Calculated properties

Crystal  System  Method  Remark  Energy of the final state relative to the neutral dangling bond alone and H2 in the gas [eV]
near-interface Si DB (back bonds to 2 Si + 1 Ge) in nitrided SiO2/strained Si0.75Ge0.25(110) (lattice-matched to Si)  0.6 Å into the Si0.75Ge0.25 from interface 1, total charge 0, reaction: Si• + H2 → Si-H + H  HSE  one path at one site in one model; the released atom ends up bonded, not free; an end point may not be fully relaxed; the path dips below its end; this method missed its lab check  0.61